DFT results

crystal & space group & functional & remark & computed band-gap energy [eV] \\
\hline
Bi2WO6 (bismuth tungstate) & Aea2, orthorhombic & HSE06 & - & 3.55 \\
MgIr2Si4O12 & P-1, triclinic & r2SCAN+rVV10 & - & 2.28 \\
Sn3VO5 & P1, triclinic & r2SCAN+U+rVV10 & - & 1.28 \\
Ba2GaO3 & Pc & r2SCAN & - & 1.61 \\
Pd5Te3 & Ama2 & r2SCAN+rVV10 & - & 0.00 \\
LiScO2 & I41/amd & DD-RSH-CAM & - & 7.45 \\
Na4CdOF4 & I4/mmm, tetragonal & GW (G0W0@HSE06) & - & 2.39 \\
ScGaTe2Se & P-3m1, trigonal & r2SCAN+rVV10 & without spin-orbit coupling & 0.10 \\